Q: What does r2SCAN give for the Si–Si0.6Ga0.4O1.8 interface (remark: a learned potential made the glass; this method failed its lab check)?
A: The dielectric layer mass density is 2.981 g/cm^3 and the electronic dielectric constant of the gate insulator is 2.413.

Q: What does r²SCAN+rVV10 give for Ag2SiO3 (001) (P2_12_12_1) on top of NaMgAs (001) (P4/nmm)?
A: The ideal work of separation is 1.16 J/m2, the shortest nearest-neighbor distance across the interface is 2.13 Å and the interface dipole barrier is 1.08 eV.

Task: estimate the r2SCAN result for As in place of Si at the interface of CoSi2(001) on Si(001), sevenfold (1.69×10¹⁴ per cm²) (remark: an idealized interface; this method failed its lab check).
Answer: electron barrier change due to interface doping, ΦBn(doped) − ΦBn(clean) -0.41 eV

Task: estimate the r²SCAN with HSE06 band edges result for a largely disordered BaNi/Al2O3 stack, interfacial oxygen 7 nm⁻² (remark: a learned potential made the glass; doubtful).
Answer: Schottky barrier to the valence band 5.209 eV

Measurements on the interface of GaN with Al2O3 find a valence band offset of 1.2 eV (GaN's edge is the higher, ALD film, XPS).
Q: What does r²SCAN with hybrid band edges give for the GaN (0001)–Al2O3 interface (remark: a learned potential made the glass; this method failed its lab check)?
A: The ΔEv (GaN relative to Al2O3) is 1.90 eV and the IPE barrier Φe is 5.21 eV.

Task: estimate the r²SCAN+rVV10 result for Mo3Ge (111) (Pm-3n) on top of Y2SiO5 (10-1) (C2/c).
Answer: shortest nearest-neighbor distance across the interface 1.99 Å and interface dipole barrier 1.05 eV

Q: What does HSE06 give for Sn_Ga substitutional defect at the interface between Au(001) and β-Ga2O3(100) (impurity sheet density 2.83×10¹⁴ cm⁻²) (remark: a lone dopant may differ; an idealized interface; the same calculation in r2SCAN failed its lab check on Si and Ge)?
A: The segregation energy relative to bulk β-Ga2O3 is -1.64 eV and the electron barrier change due to interface doping, ΦBn(doped) − ΦBn(clean) is 0.48 eV.

Q: What does dielectric-dependent PBE0 give for amorphous Al2Ti2O7 on GaN (remark: a learned potential made the glass)?
A: The calculated Eg of the dielectric is 5.569 eV.

Q: What does r²SCAN+rVV10 with HSE06 band edges give for P4/mcc NbTe4(100) on F-43m YPtSb(110) (remark: this method failed a lab check: a barrier's change between two metals on one substrate)?
A: The Schottky barrier to the conduction band is 0.90 eV and the Schottky barrier to the valence band is -0.26 eV.

Task: estimate the r²SCAN+rVV10 result for P63/mmc BN(0001) on P4/mmm TiAl(101) (remark: this method missed its lab check).
Answer: out-of-plane static dielectric constant of the film 3.27

Q: What does r2SCAN give for a Zn3Lu/HfO2 stack (remark: a learned potential made the glass)?
A: The work function of the separated electrode is 3.246 eV and the rigid work of separation is 2.373 J/m2.

Q: What does r²SCAN with HSE06 band edges give for the YGe/AlGaN2 (000-1) contact (remark: this method failed its lab check)?
A: The Schottky barrier to the conduction band is 1.61 eV and the Schottky barrier to the valence band is 2.57 eV.

Task: estimate the r²SCAN+rVV10 result for Os (0001)/Ni2Si (210).
Answer: ideal work of separation 4.67 J/m2, W_adh (upper limit 2 × metal surface energy) 4.67 J/m2, wetting angle 74 degrees and interface distance d_int 1.91 Å

Task: estimate the r²SCAN+rVV10 result for Pd (111) (Fm-3m) on top of Ti2AlC (0001) (P6_3/mmc).
Answer: ideal work of separation 5.70 J/m2, shortest nearest-neighbor distance across the interface 2.38 Å and contact potential difference Φ(Pd) − Φ(Ti2AlC) 0.56 eV

Task: estimate the r²SCAN with hybrid band edges result for amorphous Sc0.7La0.3O1.5 on GaN (remark: a learned potential made the glass).
Answer: ΔEv (GaN relative to Sc0.7La0.3O1.5) 0.877 eV

Q: What does r²SCAN+rVV10 give for CuAlTe2 (001) (I-42d) grown on CdS (100) (F-43m), fit 2 (remark: not checked against measurements)?
A: The ΔEv (CuAlTe2 relative to CdS) is 1.78 eV and the ΔEc (CuAlTe2 relative to CdS) is 1.82 eV.